Calculated properties

thermal ALD Ru on Ru(0001) (precursor Ru(C₆H₆)(CHD), reactant H₂O) (doses: 10 Pa for 2 s then 100 Pa for 10 s, with 5 s purges, chd: 1,3-cyclohexadiene) was studied in a mean-field microkinetic model on optB88-vdW//rev-vdW-DF2 (worse than guessing on published processes) (remark: this model missed its lab check; the model has no sink for the precursor's carbon, so any that stays limits growth; self-limited growth; growth that counts as self-limited may still rise with the dose), where its net Ru growth per cycle (400 °C) equals 2.2 atoms/nm².
the RuF₅/Si₃H₈ thermal ALD process for RuSi on Ru/Si-terminated RuSi(110) (CsCl structure) (doses: 10 Pa for 2 s then 100 Pa for 10 s, with 5 s purges) was studied in a mean-field microkinetic model on rev-vdW-DF2 (worse than guessing on published processes) (remark: this model missed its lab check; saturation is unsure, as dense layers rebuild the surface; self-limited growth, off the film's composition; the amount may depend on the film's assumed reach), where its net Ru growth per cycle (200 °C) equals 12 atoms/nm², its net Si growth per cycle (200 °C) equals 18 atoms/nm², its net Ru growth per cycle (300 °C) equals 10 atoms/nm², its net Si growth per cycle (300 °C) equals 15 atoms/nm², its net Ru growth per cycle (400 °C) equals 20 atoms/nm² and its net Si growth per cycle (400 °C) equals 30 atoms/nm².